First-principles data

At the r²SCAN+rVV10 level, Ru(C5H4C2H5)2 adsorbed on a bare W(110) slab (adsorbed without dissociation, 0.88/nm²) (remark: partly dissociated, with a bond stretched by over 18%) shows a largest adsorption-induced change in Ru-C bond length of 2.464 angstrom, a maximum change in C–C bond length upon adsorption of 0.128 angstrom and a largest adsorption-induced change in C-H bond length of 0.033 angstrom.